r2SCAN+rVV10 gives the etch step *Zr + *OH + HF(g) + H2O(g) → *Zr-F + H2O(g) + H2O(g) (HF turning OH into H2O, with H2O as the proton's relay) on hydroxylated monoclinic ZrO₂(001) (7.5 nm⁻² bridging OH) (1.07 nm² cell) (remark: charges from the smooth valence density) a Bader charge of the reacting F atom at the transition state of -0.78 e.